Computed values

According to DFT-PBEsol, GaAl₃B₂As₆ (P3m1) has a computed energy band gap of 0.16 eV.
According to PET-OMat-S (machine-learned potential), IrAlS (Pmn21) has a lowest zone-center optical phonon frequency (negative if imaginary) of 91.12 cm⁻¹, a lattice thermal conductivity (κxx + κyy + κzz)/3 at 300 K of 20.06 W/(m K) and an average lattice thermal conductivity of the isotopically pure crystal at 300 K of 20.31 W/(m K).